Computed values

hybrid DFT (HSE06) run on ordered Pd₂ZnSn₀.₅Ge₀.₅ [P4/mmm, no. 123], Cd incorporated on the Zn sublattice (Cd(Zn)) (8-fold site), 1-in-8 replacement finished: density of states within about 0.4 eV of the Fermi level = 0.315 states/eV per atom